Calculations on CuCoTiSe4 [Imma, orthorhombic] with DFT (LDA) yield a density of states within about 0.4 eV of the Fermi level of 0.630 states/eV per atom.
Calculations on Au7AgIn2Sb2 [C2/m, monoclinic] with DFT-PBEsol yield a density of states within about 0.4 eV of the Fermi level of 0.388 states/eV per atom.
With mBEEF, we obtain for a neutral Sr vacancy defect in Sr4YSe5 [I4/m, tetragonal] (cell size N_atoms = 30) a density of states within about 0.4 eV of the Fermi level of 0.192 states/eV per atom.
Calculations on a neutral Si vacancy defect (site 4 of 8) in Si4C3Ge [Pm, monoclinic] (cell size N_atoms = 32) with DFT (r2SCAN) yield a density of states within about 0.4 eV of the Fermi level of 0.118 states/eV per atom.
Calculations on TiTa5NiPt [Pmm2, orthorhombic] with DFT (LDA) yield a density of states within about 0.4 eV of the Fermi level of 0.749 states/eV per atom.
Calculations on a neutral W vacancy defect in NbWO4 [I4_1md, tetragonal] (cell size N_atoms = 36) with TM yield a density of states within about 0.4 eV of the Fermi level of 0.294 states/eV per atom.
With r2SCAN+rVV10, we obtain for Ru2Si [Pnma, orthorhombic] a density of states within about 0.4 eV of the Fermi level of 0.732 states/eV per atom.
Calculations on FeCoMn4 [P2_1/m, monoclinic] with DFT-PBEsol (remark: doubtful) yield a density of states within about 0.4 eV of the Fermi level of 1.228 states/eV per atom, a spin polarisation near the Fermi level of 9.36 % and a largest spin moment on one atom of 1.496 μB.
With mBEEF, we obtain for TaNb4Cu4Si4 [I4/m] a density of states within about 0.4 eV of the Fermi level of 0.311 states/eV per atom.
With hybrid DFT (HSE06), we obtain for a neutral Al antisite on the Co site in CoAl11 [P-3m1, trigonal] (cell size N_atoms = 48) a density of states within about 0.4 eV of the Fermi level of 0.349 states/eV per atom, a spin polarisation near the Fermi level of 1.15 % and a largest spin moment on one atom of 1.287 μB.
With hybrid DFT (HSE06), we obtain for Pt3B [P222_1, orthorhombic] a density of states within about 0.4 eV of the Fermi level of 0.343 states/eV per atom.
Calculations on an Al-on-Zn substitution in Ti3Zn2O [P4_132, cubic] (on 1 of 8 sublattice sites) with DFT (LDA) yield a density of states within about 0.4 eV of the Fermi level of 0.813 states/eV per atom.
With optB88-vdW, we obtain for CoAu3Al6 [P3m1, trigonal] a density of states within about 0.4 eV of the Fermi level of 0.246 states/eV per atom.
With DFT (r2SCAN), we obtain for a Ti-on-Hf substitution (12-fold site) in Hf3Ni7 [P-1, triclinic] (Ti doping level: 16.7%) a density of states within about 0.4 eV of the Fermi level of 0.669 states/eV per atom.
Calculations on a N-on-O substitution (site 2 of 5) in Y3WO7 [C222_1, orthorhombic] (on 1 of 28 sublattice sites) with HSEsol yield a density of states within about 0.4 eV of the Fermi level of 0.169 states/eV per atom.
With DFT (r2SCAN), we obtain for a Sn-on-In substitution in Mg8Ag2In [Imm2, orthorhombic] (on 1 of 4 sublattice sites) a density of states within about 0.4 eV of the Fermi level of 0.304 states/eV per atom.